Computed values

crystal  symmetry  case  functional  remark  energy of formation [eV per atom]  expt.
Ca2O6RuSn  P4/mmm  -  SCAN  doubtful: it includes the strain energy of another functional's geometry  -2.13  -
Hg3S4Sn  P4/mmm  -  rev-vdW-DF2  -  -0.23  -
Ge5Sn  I-4m2  -  DFT-r2SCAN  -  0.04  -
GeO6Pb2Zr  Amm2  Amm2 order with 50% unlike pairs  vdW-DF-cx  doubtful: it includes the strain energy of another functional's geometry  -2.08  -
Ga2MgP2  P63/mmc  -  DFT-PBE  -  -0.39  -
NbS7SeSn3  P3m1  -  PBE+D3(BJ)  -  -0.45  -
silver antimony sulfide (AgSbS2)  R-3m  -  MACE-MPA-0 (machine-learned potential)  -  -0.15  AgSbS2 (phase not stated): formation enthalpy = -103 kJ/mol (298 K, EMF)
SnZnO2  P4mm  -  vdW-DF-cx  -  -1.25  -
TaSSe  R3m  -  r2SCAN+D3(BJ)  -  -1.09  -
AgCsH4O5S  Cm  -  DFT-r2SCAN  doubtful: it includes the strain energy of another functional's geometry  -1.18  -
CdCl2  P-3m1  -  PBE+D3(BJ)  -  -1.18  CdCl2 (R-3m): formation enthalpy = -391.5 kJ/mol (298 K)
F6HgNaNi  P-31c  -  PBE+U  -  -2.10  -